Calculated properties

[r2SCAN+rVV10] wurtzite GaN with Mg on 16.7% of the cation sites and Ge on 16.7% of the cation sites, stress-free, one quasi-random Ga32Mg8Ge8N48 cell: mean Bader net atomic charge on gallium = 1.66 e, mean Bader net atomic charge on magnesium = 1.70 e, mean Bader net atomic charge on germanium = 2.06 e, mean Bader net atomic charge on nitrogen = -1.73 e
[r2SCAN+rVV10] GaN in the NaCl (B1) structure containing 12.5% calcium and 12.5% zirconium on the metal sites, stress-free, one quasi-random Ga36Ca6Zr6N48 cell: mean Bader net atomic charge on gallium = 1.64 e, mean Bader net atomic charge on zirconium = 2.36 e, mean Bader net atomic charge on calcium = 1.47 e, mean Bader net atomic charge on nitrogen = -1.71 e
[r2SCAN+rVV10] hexagonal wurtzite GaN containing scandium on 41.7% of cation sites, arranged as whole columns along [0001], stress-free, Ga28Sc20N48 cell: mean Bader net atomic charge on gallium = 1.64 e, mean Bader net atomic charge on scandium = 1.89 e, mean Bader net atomic charge on nitrogen = -1.75 e
[r2SCAN+rVV10] La-doped layered hexagonal GaN (16.7% of cation sites, layers held flat), clamped to the wurtzite phase's (0001) plane at 0% biaxial strain, one quasi-random Ga40La8N48 cell: mean Bader net atomic charge on gallium = 1.62 e, mean Bader net atomic charge on lanthanum = 1.87 e, mean Bader net atomic charge on nitrogen = -1.66 e
[r2SCAN+rVV10] wurtzite GaN co-doped with Zn (25% of cation sites) and W (8.33% of cation sites), stress-free, one quasi-random Ga32Zn12W4N48 cell: mean Bader net atomic charge on gallium = 1.66 e, mean Bader net atomic charge on tungsten = 2.46 e, mean Bader net atomic charge on zinc = 1.12 e, mean Bader net atomic charge on nitrogen = -1.59 e
[r2SCAN+rVV10] Hf₀.₅Zr₀.₅O₂:Ga (Pca2₁, 6.25% cation-site substitution, 1.56% of O sites vacant for charge balance), stress-free, one quasi-random Hf15Zr15Ga2O63 cell: mean Bader net atomic charge on gallium = 2.01 e, mean Bader net atomic charge on hafnium = 2.73 e, mean Bader net atomic charge on zirconium = 2.69 e, mean Bader net atomic charge on oxygen = -1.35 e
[r2SCAN+rVV10] Al-doped wurtzite Ga₀.₇₅Sc₀.₂₅N with Al on 33.3% of cation sites, stress-free, one quasi-random Ga20Al16Sc12N48 cell: mean Bader net atomic charge on gallium = 1.64 e, mean Bader net atomic charge on aluminum = 2.49 e, mean Bader net atomic charge on scandium = 1.89 e, mean Bader net atomic charge on nitrogen = -1.99 e
[r2SCAN+rVV10] rs-GaN doped with 6.25 cat.% Be and compensated by V_N on 2.08% of the N sites, stress-free, one quasi-random Ga45Be3N47 cell: mean Bader net atomic charge on gallium = 1.75 e, mean Bader net atomic charge on beryllium = 1.73 e, mean Bader net atomic charge on nitrogen = -1.78 e